DFT results

YInGa2N4 (I-4), -1.2% biaxial strain in the (001) plane by DFT (PBEsol) → wavenumber of the lowest-lying optical phonon at the Brillouin zone centre (negative if imaginary) 144.3 cm^-1, relative permittivity εr (electronic contribution, averaged over directions) 6.983, directionally averaged long-wavelength refractive index 2.643